DFT results

tetragonal NiCs$_{3}$O$_{4}$ in I$\bar{4}$2m, No. 121 / r2SCAN+U / site magnetic moment (max.) 2.09 μB / saturation magnetisation μ_0M_s 0.00 T / energy advantage of parallel spin alignment over the best alternative arrangement -2 meV per magnetic atom